Calculated properties

When Ti₃SiO₈ [C2/m, no. 12] (+0.8% biaxial strain in the (001) plane) is calculated with GFN1-xTB (tight binding) (remark: doubtful), the mean electron mass is 1.68 m_e.
When AuIn₄ [Ccce, no. 68] is calculated with PBEsol+D3(BJ) (remark: doubtful: it includes the strain energy of another functional's geometry), the energy of formation is -0.08 eV/atom.
We ran SevenNet-l3i5 (machine-learned potential) on ZnSiPAs [R3m, no. 160] and found that its volume is 20.9 Å³/atom.
We ran DFT (PBEsol) on LiBeAs [P4/nmm, no. 129] (+1.5% biaxial strain in the (110) plane) and found that its calculated smallest direct gap is 1.258 eV.
We ran HSE03 on BaCaHf2O6 [Amm2] and found that its calculated smallest direct gap is 5.386 eV.
When CaGa₅ [F4̄3m, no. 216] (at 0.5 GPa) is calculated with DFT (PBE), the volume is 20.5 Å³/atom.
When GeSiC₂ [R3m, no. 160] (at 4.5 GPa) is calculated with GFN1-xTB (tight binding), the volume is 12.3 Å³/atom.
We ran vdW-DF-cx on hcp Tc [P63/mmc] (-1.2% uniaxial strain along [1-100]) and found that its density of states within about 0.2 eV of the Fermi level is 0.975 states/eV per atom, its mean Fermi velocity is 5.255 10⁵ m/s, its energy relative to the unstrained cell is 2.193 meV/atom and its uniaxial stress, positive in tension is -4.334 GPa.
We ran PET-OMAD-S (machine-learned potential) on LuBr₂ [Fm3̄m, no. 225] and found that its volume is 26.1 Å³/atom.
We ran DFT (PBEsol) on PtCo₃SnS₂ [R3̄m, no. 166] (-1.6% uniaxial strain along [0001]) and found that its lattice constant a is 5.204 Å, its lattice constant c is 12.90 Å, its density is 9.134 g/cm³, its mean distance to the nearest neighbour is 2.268 Å, its shortest distance from Co to its first shell of neighbours is 2.130 Å and its longest distance from Co to its first shell of neighbours is 2.130 Å.
We ran SevenNet-l3i5 (machine-learned potential) on a sheet of Ge2SSe (+4% biaxial strain in its plane) and found that its lowest optical phonon at the zone centre (negative if imaginary) is 58.81 cm⁻¹.
We ran HSE06@PBE on Ge₃Si₇ [Cm, no. 8] (-2.4% uniaxial strain along [010], other dimensions held) and found that its calculated smallest direct gap is 1.109 eV.
We ran rigid-ion Morse (force field) on Mg₄ZrGeO₈ [C2/m, no. 12] and found that its bulk modulus is 151 GPa.
When dibismuth tritelluride [R3̄m, no. 166] is calculated with PBE0, the calculated smallest direct gap is 1.063 eV. In experiments on it, the smallest direct gap is 0.18 eV.
We ran PBE+D3(BJ) on InAlN₂ [P3m1, no. 156] (+2.25% uniaxial strain along [1-100]) and found that its hole mass (harmonic mean over directions) is 0.418 m_e, its energy relative to the unstrained cell is 4.180 meV/atom and its uniaxial stress, positive in tension is 4.570 GPa.
When TiSe2 [P-3m1] (on the lattice of SnSe2) is calculated with PBE+D3(BJ) (remark: without LO-TO splitting), the top optical phonon is 222 cm-1.